At the hybrid DFT (HSE06) level, Ba$_4$CoNi$_3$Ga$_8$ [Cm, No. 8] (remark: doubtful: it includes the strain energy of another functional's geometry) shows a mixing energy relative to BaNiGa$_2$ and BaCoGa$_2$ in the Cmcm structure of -0.788 meV atom⁻¹.